Simulation summary

[r²SCAN] monoclinic LaAc₂GaN₃ (P2₁, #4): net magnetic moment μ = 0.00 μB/atom
[r²SCAN] orthorhombic Y₃SbO₇ (Cmcm, #63): ρ = 5.72 g cm⁻³, cohesive energy (E_coh) = 6.41 eV atom⁻¹
[r²SCAN+rVV10] monoclinic ordered Cs₂In₁.₅Al₀.₅SiP₄ (C2, #5): ΔE_f = -0.55 eV atom⁻¹
[r²SCAN+rVV10] monoclinic CuHg₂Be₂InTe₆ (C2, #5): ΔE_f = -0.30 eV atom⁻¹
[r²SCAN+rVV10] rhombohedral GaF₃(11-20) surface (R-3c, #167): surface energy σ = 1.01 J/m^2
[r²SCAN+U] BaMn(SO4)2 (P321), (10-12) surface: IP = 6.65 eV
[r²SCAN (on a learned potential's structures, which DFT didn't relax again where its forces were small, with any size correction from that potential's own relaxations)] orthorhombic CrPO₄ (Pnma, #62): E_m (Cu_i, lowest-barrier path) = 2.02 eV
[r²SCAN+U+rVV10] VSbO5 (Pnma), (010) surface (remark: with the H2O split): adsorption energy of H₂O at a cation site = -1.29 eV, adsorption energy difference (H₂O minus NH₃) at a metal or metalloid cation site = 0.49 eV
[r²SCAN] HfZrRu4Si2 (P4/mmm): volume = 14.6 A^3/atom
[HSE06] trigonal PbTi₂O₆ (P-31m, #162): computed E_g^dir = 2.90 eV, computed band gap in the presence of spin-orbit coupling = 2.50 eV
[r²SCAN] monoclinic Ag₇(SeO₄)₄ (Pm, #6) (remark: the magnetic order is undecided): largest local moment = 0.21 μB, μ_0M = 0.03 T, absolute spin polarisation at the Fermi level = 77 %, energy change from FM to the most stable non-FM ordering = 0.0 meV per magnetic atom
[r²SCAN+rVV10] orthorhombic CsCuUTeS₂ (Cmcm, #63): volume = 30.6 A^3/atom
[HSE06] orthorhombic Cs₂SiP₂ (Ibam, #72): computed E_g^dir = 2.46 eV, computed band gap in the presence of spin-orbit coupling = 2.03 eV, ρ = 3.51 g cm⁻³, energy above the convex hull of competing phases = -135 meV atom⁻¹
[PBEsol] orthorhombic Mo₂N₃ (Cmcm, #63): K_0 = 270 GPa
[HSE06] trigonal Mg₉Hg₈Br₁₈ (P-3m1, #164): computed band gap = 2.85 eV
[r²SCAN] monoclinic BaBiO₃ (P2₁/c, #14): shear modulus G = 31 GPa, Young's modulus = 81 GPa